Simulation summary

Calculations on a (100)-oriented CdZn<sub>2</sub>S<sub>2</sub>Se surface in Imm2, #44 (slab thickness = 4.0 Å) with DFT (PBE) yield an electron affinity of 3.54 eV. Calculations on a freestanding sheet of lead(II) oxide with LAK yield an electron affinity of 1.78 eV. Calculations on a freestanding sheet of Na<sub>2</sub>H<sub>6</sub>SnO<sub>6</sub> in R-3, #148 (1-layer-thick film) with DFT-LDA yield an electron affinity of 2.38 eV. Calculations on a (001)-oriented rocksalt scandium nitride surface (slab thickness = 6.8 Å) with r2SCAN meta-GGA yield an electron affinity of 3.10 eV.